Computed values

Within BEEF-vdW, Sr2SiO4 (I4/mmm) is found to have a computed band gap of 4.20 eV.
Ni2Si2W (I4/mmm) (cell parameters taken from NbNi2Si2) was studied in hybrid DFT (HSE06), where its computed band gap equals 0.00 eV.